Simulation summary

When Bi4AsSe4Br (space group C2/m) is calculated with PBE+D3(BJ), the mass per unit volume is 7.635 g cm⁻³, the nearest-neighbor distance averaged over all atoms is 2.889 Å, the lattice parameter a is 18.97 Å, the lattice parameter b is 4.146 Å, the cell parameter along the c axis is 7.271 Å and the cell angle beta (conventional cell) is 96.39 degrees.

When an atomically thin sheet of HfSSe (space group P3m1) (layer count 3) is calculated with HSE06@PBE, the computed E_gap is 1.38 eV.

We ran WC on AlBP2 (space group P-4m2) (remark: doubtful: it includes the strain energy of another functional's geometry) and found that its formation energy referenced to the F-43m phases of BP and AlP is 260.3 meV atom⁻¹.

When alpha-cristobalite-like carbon dioxide(100) (thickness t = 6.0 Å) is calculated with HSE06@PBE, the computed E_gap is 6.87 eV.

We ran DFT-PBE on GaAlNAs (space group R3m) and found that its lattice parameter a is 3.541 Å, its cell parameter along the c axis is 18.29 Å, its mass per unit volume is 4.655 g cm⁻³, its nearest-neighbor distance averaged over all atoms is 2.110 Å and its shortest interatomic distance d_min is 1.997 Å.

When a neutral N-site vacancy (site 4 of 6) in ordered Sc0.5In0.5N (space group P3m1) (relative to the pure elements, supercell of 36 atoms) is calculated with DFT-PBE, the energy of formation is 3.80 eV.

We ran DFT-r2SCAN on a Si-for-Ga substitution in In2GaTe2Se (space group P3m1) (1 of 4 replaced) and found that its energy of substitution is 1.09 eV.

When a (110)-oriented surface of TiS2 (titanium disulfide) (space group I-42d) (thickness t = 7.6 Å) is calculated with DFT-PBE (remark: doubtful: it includes the strain energy of another functional's geometry), the surface energy σ is -0.11 J/m².

When ordered Hg0.5Zn0.5Se0.5Te0.5 (space group P3m1) is calculated with DFT-PBEsol, the second-order elastic constant C44 is 15.15 GPa, the ν_VRH is 0.344, the polycrystalline longitudinal sound velocity is 3.173 km s⁻¹, the v_t (polycrystal) is 1.545 km s⁻¹ and the Debye temperature from elastic constants is 169.7 K.

When Ga3AsP2 (space group Cc) is calculated with PET-OMat-S (machine-learned potential), the volume per atom is 21.8 A^3/atom.

We ran SevenNet-0 (machine-learned potential) on CoNi2PdGe2Si2 (space group Pm) and found that its E_f is -0.41 eV per atom.

We ran PBE+U on Ca2TiMn2O8 (space group C2/m) (remark: doubtful: it includes the strain energy of another functional's geometry) and found that its formation energy referenced to the C2/m phases of Ca2Mn3O8 and Ca2Ti3O8 is 17.80 meV atom⁻¹.